GeSiO4 (P21/c), (010) surface, 8.6 Å film / PBEsol / electron affinity (EA) 5.49 eV
rock-salt ScSb (Fm-3m), (001) surface, 14.7 Å film / RPBE / workfunction 4.13 eV
Al5In (C2/m) / PBE / electronic density of states near the Fermi level (within about 0.2 eV) 0.421 states/eV per atom
rhombohedral indium(III) oxide (0001) surface, film thickness 7.4 Å / PBE / γ_surf 0.97 J/m2
ZnPd (11-20) surface (R-3m), film thickness 4.2 Å / LDA / workfunction 4.75 eV
Hf2TiCN2 (P-3m1), neutral Ti vacancy, 24-atom cell, from the pure elements / PET-OMat-S (machine-learned potential) / defect formation enthalpy ΔHf 3.34 eV
LiGaS2 (Pna21), neutral S vacancy (site 2 of 2), 32-atom cell, from the pure elements / r2SCAN / defect formation enthalpy ΔHf 3.07 eV
GaAl2P2As (P1), neutral Ga-on-Al antisite (site 2 of 4), 24-atom cell, from the pure elements / PBE / defect formation enthalpy ΔHf 0.38 eV
V2CrFe (P4/mmm) / PBEsol / K0 244 GPa
Co2C (Pnnm), (100) surface, 10.8 Å film / PBEsol / mean nearest-neighbour distance 1.873 Å / extent of the slab's atomic coordinates along the surface normal 9.457 Å / shortest interatomic distance 1.845 Å
LaTe3, Sb substituting for Te (4-fold site) in a sheet, 1 in 24 / PBEsol / lattice parameter a 4.287 Å / lattice constant b 6.013 Å / thickness t measured between outermost atomic centres 7.874 Å / ΔA_atom/A_atom 2.090 %
GaAlIn2S6 (R3) / PBE / hole effective mass (harmonic mean over directions) 0.650 m₀
body-centered cubic lithium metal (110) surface, film thickness 9.7 Å / PBE+D3(BJ) / γ_surf 0.69 J/m2
Cd2HgS3 (P3m1), Ga substituting for Hg, 1 in 4 / PBE / lattice parameter a 4.200 Å / unit cell dimension c 10.24 Å / mean distance between the dopant and its 4 nearest neighbours 2.376 Å / ΔV_atom/V_atom -0.753 %
RuCo2NiSi8 (P4/mmm), Au substituting for Co, 1 in 4 / PET-OMat-S (machine-learned potential) / substitution energy E_sub 1.62 eV
MnPSeS2, sheet / HSE06 (remark: not the ground state) / total magnetic moment per atom 1.00 μ_B/atom
zirconium pentatelluride, Vac_Te^× (next to 4 Te and 2 Zr) in a sheet, 36-atom supercell, Zr-rich conditions / PBEsol (remark: doubtful: it includes the strain energy of another functional's geometry) / defect formation enthalpy ΔHf 1.28 eV
GaInS2 (P3m1), isolated sheet, N = 4 layers / HSE06 / calculated smallest valence-to-conduction band gap at the same k-point 1.867 eV
L12 Pt3Zn (Pm-3m), (111) surface, 6.7 Å film / PW91 (remark: doubtful: it includes the strain energy of another functional's geometry) / γ_surf 1.29 J/m2
PdRbCsBrCl5 (Imm2) / r2SCAN / ρ 3.625 g cm⁻³ / mean nearest-neighbour distance 2.634 Å / lattice parameter a 7.247 Å / lattice constant b 7.317 Å / unit cell dimension c 10.05 Å / mean nearest-neighbor distance dNN(Cl) 2.339 Å
Ga2NAs (11-20) surface (R3m), film thickness 7.3 Å / PBE / electron affinity (EA) 4.42 eV
Mg3H2Cl4, (100) thin film, approximately 7 Å thick, indexed in the ordered unit cell, with I on the outermost Cl sites / HSE06@PBE / calculated smallest valence-to-conduction band gap at the same k-point 3.375 eV
LiCuInGaO4 (P3m1) / r2SCAN (remark: doubtful: it includes the strain energy of another functional's geometry) / Cu2InGaO4–Li2InGaO4 mixing energy (P-3m1 endmembers as reference) -0.218 meV atom⁻¹
Cu4Zr2ScHfSi8 (I4mm) / PET-MAD-S 1.6 (machine-learned potential) / K0 120 GPa
GaInSeTe (P3m1), As_Se (next to 3 In), 1 out of 8 / PBE+D3(BJ) / lattice parameter a 4.064 Å / unit cell dimension c 16.58 Å / mean distance between the dopant and its 3 nearest neighbours 2.612 Å / ΔV_atom/V_atom -1.114 %
dibarium nitride (10-11) surface (R-3m), film thickness 10.1 Å / PBEsol / γ_surf 0.29 J/m2
NbNiO4 (001) surface (P2/c), film thickness 9.9 Å / HSE06 (remark: doubtful: this k-mesh is coarse for a metal) / ionization energy 8.57 eV
TiZrGe2Si2 (110) surface (F222), film thickness 4.4 Å / rev-vdW-DF2 (remark: doubtful: it includes the strain energy of another functional's geometry) / γ_surf 1.35 J/m2
NbTa5N6 (P-62m) / SCAN (remark: doubtful: it includes the strain energy of another functional's geometry) / TaN–NbN mixing energy (P-62m endmembers as reference) -5.766 meV atom⁻¹
GaAl3As4 (Cm), (010) surface, 9.9 Å film / LDA / electron affinity (EA) 4.17 eV
WMoB4 (R3m) / PBEsol / enthalpy of formation -0.44 eV per atom
GaInS3 (010) surface (Cm), film thickness 3.8 Å / HSE06@PBE / ionization energy 6.49 eV